Simulation summary

At the PBEsol level, C5 Mo1 Ta2 Zr2 (010) (Imm2, #44) (6.8 Å thick film) shows a γ_surf of 1.65 J/m^2.
According to PET-OMAD-S (machine-learned potential), the (010) surface of Sr2AgAl (P21/m) (4.7 Å film) has a γ_surf of 0.59 J/m^2.
According to HSE06, Li2 Nb1 O3 (010) (C2/m, #12) (8.8 Å thick film) has a γ_surf of 1.67 J/m^2.
According to r²SCAN, Au2 Ti1 (101) (I4/mmm, #139) (9.5 Å thick film) has a γ_surf of 1.94 J/m^2.
At the MACE-MPA-0 (machine-learned potential) level, Al1 Ga3 P3 Sb1 (11-20) (R3m, #160) (7.9 Å thick film) shows a γ_surf of 0.55 J/m^2.
At the HISS level, Ga1 In1 P2 (010) (Cm, #8) (8.0 Å thick film) (remark: doubtful: it includes the strain energy of another functional's geometry) shows a γ_surf of 0.81 J/m^2.
According to vdW-DF-cx, Hf1 Rh2 Y2 (100) (P4/mbm, #127) (6.9 Å thick film) (remark: doubtful: it includes the strain energy of another functional's geometry) has a γ_surf of 2.15 J/m^2.
At the LDA level, the (100) surface of Hf6C3N2O (C2/m) (13.7 Å film) (remark: doubtful: it includes the strain energy of another functional's geometry) shows a γ_surf of 2.31 J/m^2.